First-principles data

Calculations on PbHgSeTe (P3m1) with r2SCAN (remark: doubtful: it includes the strain energy of another functional's geometry) yield a formation energy of -0.26 eV/atom.

Calculations on NbMoN2 (P-3m1) with PBEsol yield a formation energy of -0.94 eV/atom.

Calculations on Sn₂As₂O₇ (P2₁/c, no. 14) with MACE-MPA-0 (machine-learned potential) yield a formation energy of -1.41 eV/atom.

Calculations on thulium terbium nickel antimonide (TmTbNiSb₂) (P6₃mc, no. 186) with PBE yield a formation energy of -0.96 eV/atom.

With MACE-MPA-0 (machine-learned potential), we obtain for vanadium tungsten carbide (VW₄C₅) (P6̄m2, no. 187) a formation energy of -0.15 eV/atom.

Calculations on tungsten zirconium selenide (WZrSe₄) (P6̄m2, no. 187) with r2SCAN (remark: doubtful: it includes the strain energy of another functional's geometry) yield a formation energy of -0.90 eV/atom.

Calculations on SiGeO₄ (Cmmm, no. 65) with LDA (remark: doubtful: it includes the strain energy of another functional's geometry) yield a formation energy of -2.66 eV/atom.

With PBE, we obtain for Ge₂Si₃O₁₀ (C2, no. 5) (remark: doubtful: it relaxed to a cell whose proportions differ from the given one's by over 8%) a formation energy of -2.29 eV/atom.

Calculations on In₄Se₃S (P3m1, no. 156) with PET-OMAD-S+D3(BJ) (machine-learned potential) yield a formation energy of -0.46 eV/atom.

Calculations on the Th-Pt-Sn compound ThPtSn (F4̄3m, no. 216) with SCAN (remark: doubtful: it includes the strain energy of another functional's geometry) yield a formation energy of -1.30 eV/atom.

Calculations on V2Mn2AlB3 (P63/mmc) with PBE yield a formation energy of -0.32 eV/atom.

With PBEsol, we obtain for the Pd-Co compound PdCo (P3m1, no. 156) a formation energy of 0.09 eV/atom.